Task: estimate the rev-vdW-DF2 result for Al(CH₃)Cl₂ surface species on a RuAl(100) slab with aluminum termination.
Answer: shortest bond from adsorbate Al to surface Ru 2.55 Å, shortest bond from adsorbate Al to surface Al 2.81 Å, shortest bond from adsorbate Cl to surface Al 2.38 Å, Al-C bond length within the adsorbate 1.98 Å, C-H bond length within the adsorbate 1.10 Å and Al-Cl bond length within the adsorbate 2.35 Å

Q: What does rev-vdW-DF2 give for AlHF on Ru(0001)?
A: The shortest bond from adsorbate Al to surface Ru is 2.48 Å, the shortest bond from adsorbate H to surface Ru is 1.68 Å, the Al-F bond length within the adsorbate is 1.66 Å and the Al-H bond length within the adsorbate is 1.96 Å.